First-principles data

Within PBEsol on r2SCAN geometries, one excess Ge atom in hydrogenated a-SiN at 20 at.% H (charge +2, Fermi level at the gap centre, ⟨lowest-energy site⟩ averaged over the simulation cells) (remark: not checked against measurements; the glass is a bond-switching model; the guest binds to a flaw of the glass in some cells) is found to have a solution energy (against bulk Ge) of 2.80 eV and a solution energy (against a free Ge atom) of -1.35 eV.

The point defect Alᵢ in B₄C (Cm) was studied in r2SCAN with HSE06 band edges (remark: a lower state may be missing; a charge may not be stable), where its zero phonon line (electron capture at charge +2) equals 2.09 eV, its relaxation energy (electron capture at charge +2) equals 1.11 eV and its emission width at 300 K (electron capture at charge +2) equals 0.59 eV.

An ordered monolayer of the sulfonic acid C8H18O3S (R-SO3H → RSO3* + ½ H2, R = octyl) on bare W(110) surface (4.72 molecules/nm², 1 per cell) was studied in rev-vdW-DF2 (remark: this kind of calculation missed its lab check; such tilts were far too large), where its tilt of the tails from the surface normal equals 35 degrees.

Within r2SCAN+rVV10, the reaction C6H6N* + H2 → aniline + H* at a full inhibitor layer of aniline (bound by aniline → C6H6N* + ½ H2; 4.5 per nm²) on clean TiN(100) (1.78 nm² supercell) is found to have a Bader charge of the reacting Ti atom at the transition state of 1.96 e and a Bader charge of the reacting N atom at the transition state of -1.24 e.

O vacancy with added Cl near the amorphous SiO₂/amorphous InGaZnO₄ interface (model 2) (within non-crystalline InGaZnO₄, 2.3 Å from interface no. 1) was studied in HISS (remark: one site in one model; the defect moves or rebonds away from this site; an unsure charge correction; a lower structure may be missing; not checked against measurements), where its passivation reaction energy (negative if exothermic) exchanging atoms with Cl2 molecules (Fermi level at mid-gap of amorphous InGaZnO4) equals 0.99 eV and its passivation reaction energy (negative if exothermic) from HCl, releasing 1/2 H2 (Fermi level at mid-gap of amorphous InGaZnO4) equals 2.00 eV.

the isolated neutral Mn–Os diatomic system (collision: head-on, energy: CM frame, electronic state: lowest found) was studied in scalar-relativistic MP2 (remark: not checked against measurements; lacks spin-orbit coupling, which matters here), where its distance of closest approach (at 100 eV) equals 1.052 Å.

Within scalar-relativistic ωB97M-V, the isolated neutral Sn–Pt diatomic system (pair energy minus the sum of the isolated-atom energies, lowest state found) (remark: not checked against measurements) is found to have an interaction energy (0.9 Å apart) of 493.5 eV and an interaction energy (1 Å apart) of 312.8 eV.

The point defect V_Al in theta-Al₂O₃ (charge -1, spin 1, on the Al site with 4 O at a mean 1.77 Å, about C2h symmetry, nucleus: Al with 4 O at 1.75 to 1.80 Å, 4.33 Å from the atom with the most spin, mean of 4 alike) was studied in PBEsol on HSE06 geometries, where its quadrupole coupling eQVzz/h of ²⁷Al equals 5.49 MHz and its net spin on the atom (in its Voronoi cell) equals 0.001 electrons.

one excess Ru atom in hydrogenated a-SiN at 20 at.% H (charge +2, Fermi level at the gap centre, ⟨lowest-energy site⟩ averaged over the simulation cells) was studied in HSE06 on r2SCAN geometries (remark: not checked against measurements; the glass is a bond-switching model; the glass settled further in some cells), where its solution energy (against a free Ru atom) equals -1.93 eV.

Within r2SCAN meta-GGA, an In atom (bonded to 6 O; 2.82 Å from the defect) at interstitial H (charge -1; as a hydroxyl; nearest metals Zn at 2.5 Å, In at 2.6 Å, In at 2.7 Å, Zn at 2.8 Å and In at 2.8 Å) in amorphous ternary oxide containing indium and zinc in a mole ratio of 1 to 1 (remark: such values missed their lab check, which had only other elements; a learned potential made the glass; it may ionize in a larger cell; metals trap two of the electrons, and in HSE06 such forms are almost never as stable as charge +1; includes a lasting rearrangement of the glass) is found to have a quadrupole coupling C_Q of ¹¹⁵In of -93 MHz and a field-gradient asymmetry η of 0.41.

Within HSE06 + one-dimensional multiphonon theory, the point defect Ir_Hf in baddeleyite-type HfO₂ (net magnetization 3 μB (q = +2), 2 μB (q = +1), metastable geometry for q = +1) (remark: the spin is unsure; the host also self-traps holes; such values missed their lab check badly, and real capture can be far faster) is found to have a direct multiphonon capture cross-section at 300 K (hole capture at charge +1) of 2.6e-18 cm², a direct multiphonon capture cross-section at 150 K (hole capture at charge +1) of 3.6e-19 cm², a direct multiphonon capture cross-section at 450 K (hole capture at charge +1) of 6e-18 cm², a direct multiphonon capture coefficient at 300 K (hole capture at charge +1) of 1.7e-11 cm³/s and an activation energy of the capture cross-section near 300 K (hole capture at charge +1) of 0.06 eV.

Within r2SCAN+rVV10, BF₃ on pristine freestanding graphene (not dissociated, surface concentration 0.77E14 cm-2) is found to have a deformation energy of the surface of 0.00 eV, a deformation energy of the adsorbate of 0.00 eV, an interaction energy of the deformed adsorbate and surface of -0.27 eV, a nonlocal dispersion term of the adsorption energy of -0.15 eV, a zero-point energy change on adsorption of 0.01 eV and a highest harmonic wavenumber of the adsorbate of 1445 cm-1.

Within B2GP-PLYP-D3(BJ)//ωB97X-D3(BJ), gaseous Et2S2 (name: diethyl disulfide) (remark: not checked against measurements) is found to have an anion vertical detachment energy of 1.81 eV.

Within ωB97M-V//PBE0-D3(BJ), gaseous IrHF4 (remark: spin-orbit coupling is treated only roughly; a ground state's spin is unsure) is found to have a ground-state spin multiplicity of 3.

the gas-phase dissociative electron attachment e⁻ + RuCp → Ru⁻ + Cp was studied in ωB97M-V//ωB97X-D3(BJ) (remark: not checked against measurements; an atom's spin-orbit lowering may be too small), where its thermochemical threshold energy at 0 K equals 2.38 eV.

Within vdW-DF2, NbCl₅ on a (2×2)-O overlayer at fcc hollows on Ir(111), θ_O = 1/4 ML (not dissociated, surface concentration 0.98E14 cm-2) (remark: partly dissociated, with a bond stretched by over 18%; at best metastable, as a reacted form is lower in r2SCAN+rVV10; a bond of the surface opens) is found to have a shortest bond from adsorbate Nb to surface O of 1.83 Å.

Within rev-vdW-DF2, the reaction cyclo[C(CH)CHCHCHCH]* → cyclo[C(C)CHCHCHCH]* + H* on Ru(0001) (remark: not checked against measurements) is found to have a reaction energy (each species adsorbed separately) of -0.27 eV.

Within r2SCAN meta-GGA, an O atom (bonded to 3 In; to 4 In without the defect; 2.78 Å from the defect) at interstitial H (charge -1; as a hydroxyl; nearest metals Ga at 2.3 Å, Ga at 2.5 Å, Zn at 2.8 Å, In at 2.9 Å and In at 3.0 Å) in InGaZnO₄ in the amorphous phase (remark: not checked against measurements; a learned potential made the glass; it may ionize in a larger cell; metals trap two of the electrons, and in HSE06 such forms are almost never as stable as charge +1; includes a lasting rearrangement of the glass; without the cell's charged background, about 0.2 eV higher per unit of positive charge; with the core hole its sign may differ) is found to have an initial-state O 1s binding-energy shift (relative to its element's mean in the defect-free film) of -0.79 eV and an initial-state O 1s binding-energy shift (relative to the same atom without the defect) of -1.08 eV.

Within HSE06 hybrid DFT, the point defect Ruᵢ in Si (charge -1, spin 1/2, about D2d symmetry, nucleus: Si with 4 Si at 2.35 to 2.36 Å, 5.94 Å from the atom with the most spin, mean of 4 alike) (remark: the isotropic part lacks core polarization) is found to have a principal ²⁹Si hyperfine value (smallest in size) of 5.18 MHz, a principal ²⁹Si hyperfine value (middle in size) of 5.83 MHz and a principal ²⁹Si hyperfine value (largest in size) of 6.21 MHz.

Within GGA-PBEsol, the (211) surface of Mo (Im-3m) (unreconstructed) (remark: not checked against measurements) is found to have a work function of 4.2 eV. As measured, it has a work function of 4.6 eV (bcc, single crystal, (211) face, clean surface, relative to the tip's average work function, probe-hole field emission microscopy).

a free-standing HfO₂ slab (parent phase: monoclinic P21/c, orientation: (001), cation layers: 6) (2×1 cell, bare, doped with 2 Al for Hf and 1 O vacancy per 53 Å² cell, dopants in the second cation layer) was studied in PBEsol on r2SCAN+rVV10 geometries (remark: not checked against measurements), where its solution energy (taking up corundum and giving off monoclinic HfO2) equals 0.944 eV per Al and its change on doping in the vacuum-level step (face near the dopants minus far face) equals -0.10 eV.

Within rev-vdW-DF2//r2SCAN+rVV10, the reaction N(surface) + 3 HCl(g) → 3 Cl(surface) + NH3(g) on initially bare β-Si3N4(10-10), after replacing 2.3 N per nm² by 3 Cl each (1.32 nm² cell) (remark: not checked against measurements; a rebuilt layer, which a real surface needn't reach) is found to have a mean reaction energy (from zero up to this coverage) of -4.63 eV and a mean reaction energy (from 1.5 per nm² up to this coverage) of -3.13 eV.

Within PBE0-D3(BJ), the gas-phase reaction SiCl4(CO) → SiCl4 + CO (remark: a ligand is only loosely held) is found to have a Si-C distance to the leaving ligand in the reactant of 3.889 Å, a total Wiberg-Mayer bond order to the leaving ligand of 0.00, a Bader charge on the leaving ligand in the reactant of 0.00 e and an electronic dissociation energy to unrelaxed fragments of 6 kJ/mol.

Within r2SCAN on r2SCAN+rVV10 geometries, a surface O atom (bonded to H and Si; accepting an H bond from O, donating an H bond to O; level with the surface's top heavy atom; one of 5 alike) of α-quartz SiO2(10-10) with 7.6 vicinal silanols per nm² is found to have a Bader charge of O (ground state) of -1.50 e and a Bader charge of O (with the core hole, counting its charge) of -1.03 e.

Within r2SCAN meta-GGA, polar orthorhombic (Pca21) HfO₂ with Mg on 9.38% of the cation sites and compensating vacancies on 4.69% of the O sites (zero stress, single Hf₂₉Mg₃O₆₁ SQS, single domain, axis 1 ∥ long axis, axis 3 ∥ P (fluorite reference)) (remark: not checked against measurements) is found to have an elastic constant C44 of 67 GPa, an elastic constant C55 of 64 GPa and an elastic constant C66 of 93 GPa.

Within optB88-vdW//rev-vdW-DF2, AlF₂I adsorbed on an aluminum-terminated γ-TiAl(110) slab (remark: the same calculation in rev-vdW-DF2 missed its lab check) is found to have an adsorption energy (negative if bound) of -2.31 eV and a formation energy (against Al(s), HF(g), HI(g) and H2(g)) of -6.00 eV.

Within PBE0-D3(BJ), the gas-phase reaction Zr(NMe2)3(NEt2) → Zr(NHEt)(NMe2)3 + C2H4 (remark: not checked against measurements) is found to have a reaction enthalpy at 298 K of 95.9 kJ/mol and a reaction entropy at 298 K and 1 bar of 177 J/(mol K).

aqueous complex formation ([Sn(H₂O)₅]^2+ + C₂H₃N₃ = [Sn(C₂H₃N₃)(H₂O)₃]^2+ + 2 H₂O) (ligand, in any protonation state: 1,2,4-triazole) was studied in LC-ωPBE-D3(BJ)/SMD//B3LYP-D4 with no outer waters (remark: the same calculation in ωB97M-V/SMD missed its lab check; the method's mean absolute error on like measurements is 8.8 log units), where its log10 of the binding constant at 25 °C equals 3.0.

Within harmonic transition-state theory on r2SCAN+rVV10//rev-vdW-DF2, the dissociation of adsorbed CH₃C(CH)O into adsorbed CH₃C(C)O and H on Rh(111) (remark: the same calculation in rev-vdW-DF2 missed its lab check on barriers; the slab's lower magnetic state isn't used) is found to have a log10 of the forward rate constant in s⁻¹ (200 °C) of 8.6, a log10 of the forward rate constant in s⁻¹ (300 °C) of 9.4, a log10 of the forward rate constant in s⁻¹ (400 °C) of 10.0 and a log10 of the backward rate constant in s⁻¹ (300 °C, per site at unit coverages) of 7.9.

The reaction O-H* + SiMe3(NMe2) → O-SiMe3* + HNMe2 (first ligand exchange) on hydroxylated monoclinic ZrO₂(001) with 7.5 bridging OH/nm² (1.07 nm² surface cell) was studied in RPBE//r2SCAN+rVV10 (remark: not checked against measurements), where its adsorption energy before reaction (negative if bound) equals 0.27 eV, its reaction energy (from the separated reactants to the separated products) equals -0.33 eV, its reaction energy (from the separated reactants to the adsorbed products, before desorption) equals -0.13 eV and its desorption energy of the gaseous product equals -0.20 eV.

[Sc(C₅H₇O₂)(H₂O)₅]²⁺ in aqueous solution (capped trigonal prismatic, singlet, ligand bound by 2 carbonyl O; ligand, in any protonation state: acetylacetonate) was studied in B3LYP-D4/C-PCM with no outer waters, where its bond length from Sc to the ligand's carbonyl O equals 2.074 Å, its shortest bond length from Sc to water equals 2.203 Å and its longest bond length from Sc to water equals 2.280 Å.

the isolated neutral Cl–Ru diatomic system (pair energy minus the sum of the isolated-atom energies, lowest state found) was studied in scalar-relativistic PBE0 (remark: not checked against measurements), where its interaction energy (2 Å apart) equals -3.081 eV.